RPBE//rev-vdW-DF2 gives CH3F(a) → CH3(a) + F(a) on the W(110) facet an intrinsic activation energy of the surface step, from the adsorbed reactant of 0.87 eV and a saddle-point energy with respect to the gaseous reactant of 0.96 eV. rev-vdW-DF2 predicts that the reaction Al(CH2CHCH2)(C2H5)2* → Al(C2H5)2* + CH2CHCH2* on Al/Rh-terminated RhAl(110) (remark: this method missed its lab check) has an intrinsic activation energy of the surface step, from the adsorbed reactant of 0.23 eV and a saddle-point energy with respect to the gaseous reactant of -2.13 eV. r²SCAN+rVV10//rev-vdW-DF2 gives the reaction Al(C2H5)(Cp)* → Al(C2H5)* + (Cp)* on Al/Co-terminated CoAl(110) (remark: the same calculation in rev-vdW-DF2 missed its lab check; the slab's lower magnetic state isn't used) an intrinsic activation energy of the surface step, from the adsorbed reactant of 0.60 eV. optB88-vdW//rev-vdW-DF2 gives SiHCl* → SiCl* + H* on Si/Ti-terminated Ti5Si3(0001) (remark: the same calculation in rev-vdW-DF2 missed its lab check; the program warned about an electronic state; the barrier may be too low, as DFT didn't follow the whole path) an intrinsic activation energy of the surface step, from the adsorbed reactant of 0.77 eV. optB88-vdW//rev-vdW-DF2 predicts that the elementary reaction *Al(Me-amd)(CH3)2 → *Al(Me-amd)(CH3) + *CH3 on IrAl(110) (Al/Ir termination) (Me-amd: N,N'-dimethylacetamidinate) (remark: the same calculation in rev-vdW-DF2 missed its lab check; the barrier may be too low, as DFT didn't follow the whole path) has an intrinsic activation energy of the surface step, from the adsorbed reactant of 0.50 eV and a saddle-point energy with respect to the gaseous reactant of -1.50 eV. optB88-vdW//rev-vdW-DF2 gives NH2NH(a) → NHNH(a) + H(a) on the Rh(211) facet (remark: the same calculation in rev-vdW-DF2 missed its lab check) an intrinsic activation energy of the surface step, from the adsorbed reactant of 1.04 eV. rev-vdW-DF2 predicts that dissociation of adsorbed CH3CH(CH3)NCH2 into CH3CH(CH3)NCH* and H* on Si-terminated CoSi2(111) (remark: this method missed its lab check) has an intrinsic activation energy of the surface step, from the adsorbed reactant of 0.65 eV and a saddle-point energy with respect to the gaseous reactant of -0.85 eV. r²SCAN+rVV10//rev-vdW-DF2 gives the reaction RuO(EtCp)* → Ru(EtCp)* + O* on Ru(10-11) (remark: the same calculation in rev-vdW-DF2 missed its lab check) an intrinsic activation energy of the surface step, from the adsorbed reactant of 0.20 eV. r²SCAN+rVV10//rev-vdW-DF2 predicts that splitting of chemisorbed C2H6 into adsorbed C2H5 and a hydrogen adatom on Si-terminated WSi2(112) with the tetragonal structure (remark: the same calculation in rev-vdW-DF2 missed its lab check) has an intrinsic activation energy of the surface step, from the adsorbed reactant of 1.27 eV and a saddle-point energy with respect to the gaseous reactant of 1.03 eV. optB88-vdW//rev-vdW-DF2 predicts that SiH3Cl* → SiH2Cl* + H* on Si-terminated C54-TiSi2(111) with 10.3 Cl/nm² preadsorbed (surface cell area 1.36 nm²) (remark: the same calculation in rev-vdW-DF2 missed its lab check on clean surfaces' barriers; the surface itself rearranges; the layer rearranges into a lower form than its reference; the layer has a lower arrangement that the search missed; counts from the reactant's rearranged layer; the top may be too high, as its layer is in a higher form than the reactant's; may include a further rebuilding of the surface) has an intrinsic activation energy of the surface step, from the adsorbed reactant of 1.45 eV. RPBE//rev-vdW-DF2 predicts that bond scission in Ta(CH3)3Cl* to give Ta(CH3)2Cl* and CH3* on the N-terminated ε-TaN(10-11) slab has an intrinsic activation energy of the surface step, from the adsorbed reactant of 0.69 eV. optB88-vdW//rev-vdW-DF2 gives dissociation of adsorbed AlH2I into AlH2* and I* on Al-terminated Al3Ta(110) (remark: the same calculation in rev-vdW-DF2 missed its lab check) an intrinsic activation energy of the surface step, from the adsorbed reactant of 0.50 eV and a saddle-point energy with respect to the gaseous reactant of -1.73 eV.